First-principles data

With RPBE+D3, we obtain for Sn2PbSiO8 in P2 a calculated energy gap of 0.96 eV.
Calculations on SbFeO3 in R3c (antiferromagnetic order between adjacent (0001) planes) with DFT-LDA yield a largest single-site spin moment (m_max) of 3.320 Bohr magnetons.
Calculations on SnSi2 in I4/mmm with DFT-LDA yield an E_form of 0.41 eV atom⁻¹.
Calculations on BaMnSb2 in I4/mmm (-1.2% biaxial strain in the (100) plane) with CHGNet 0.3.0 (machine-learned potential) yield an elastic strain energy of 1.122 meV per atom and a mean in-plane stress (negative in compression) of -0.493 GPa.
With PET-OMat-S (machine-learned potential), we obtain for a sheet of CuO a mean 2D Young's modulus of 77.06 N/m.
Calculations on SnSi3C4 in P-43m (+1% biaxial strain in the (111) plane, other dimensions held) with GFN1-xTB (tight binding) yield an electron effective mass m* of 0.53 m_e.
With PBE0@PBE, we obtain for MgH2MoO5 in P-1 (under uniaxial strain of +2% in the [001] direction) a calculated energy gap of 6.57 eV.
Calculations on rock-salt CsF in Fm-3m (+3% biaxial strain in the (001) plane, other dimensions held) with DFT (PBE) yield a frequency of the lowest Γ-point optical mode (negative values denote imaginary frequencies) of 71.09 cm-1.